Simulation summary

With WC, we obtain for Hf2CSn MAX phase (P63/mmc) (remark: doubtful: it includes the strain energy of another functional's geometry) an energy of formation of -0.85 eV per atom.

Calculations on NiAgCuAl (F-43m) with PET-OMat-S (machine-learned potential) yield an elastic constant C11 of 126.5 GPa, an elastic constant C12 of 138.6 GPa and an elastic constant C44 of 74.03 GPa.

Calculations on Ta2SrBa3O9 (P63/mmc) (-0.8% biaxial strain parallel to (10-10)) with PBEsol yield a hole mass (harmonic mean over directions) of 2.502 m_e, an energy relative to the unstrained cell of 1.202 meV/atom and a mean in-plane stress, positive in tension of -1.276 GPa.

Calculations on Na3PAs2Br2 (Fmm2) with r2SCAN+rVV10 yield a mean electron mass of 1.26 electron masses.

With MACE-MPA-0 (machine-learned potential), we obtain for RbCaInP2 (P-4m2) (+1.2% biaxial strain in the (001) plane) an energy relative to the unstrained cell of 1.222 meV/atom and a mean in-plane stress, positive in tension of 0.461 GPa.

With PBE, we obtain for RuLiN (P63mc) (+1.6% biaxial strain parallel to (0001)) an energy relative to the unstrained cell of 8.135 meV/atom and a mean in-plane stress, positive in tension of 6.395 GPa.

Calculations on TiIrCo2Si4 (Pm) (at 8 GPa) with PBEsol yield a longest distance from Ti to its first shell of neighbours of 2.759 Å and a change in volume of -3.696 %.

With PBEsol, we obtain for TiPbCaSrO6 (I-4) (-0.75% biaxial strain parallel to (001)) a strain normal to the (001) plane of 0.519 %.